Calculated properties

When O3-NaScO2 (R-3m) (at 8 GPa) is calculated with GGA-PBEsol (remark: doubtful), the minimum optical phonon frequency ω_min at the Γ point (imaginary modes negative) is 208.2 1/cm, the average κL at 300 K is 17.98 W m⁻¹ K⁻¹, the in-plane (⊥ c) lattice thermal conductivity at 300 K is 22.09 W m⁻¹ K⁻¹, the lattice thermal conductivity parallel to c (300 K) is 9.746 W m⁻¹ K⁻¹ and the isotopically pure lattice thermal conductivity κ_pure at 300 K, averaged over x, y and z is 17.99 W m⁻¹ K⁻¹.
We ran GGA-PBEsol on cubic SrF₂ (external pressure of 10 GPa) and found that its minimum optical phonon frequency ω_min at the Γ point (imaginary modes negative) is 275.9 1/cm, its average κL at 300 K is 23.01 W m⁻¹ K⁻¹ and its isotopically pure lattice thermal conductivity κ_pure at 300 K, averaged over x, y and z is 23.10 W m⁻¹ K⁻¹. When SrF2 (Fm-3m) is measured, the thermal conductivity is 8 W/(m K) (undoped).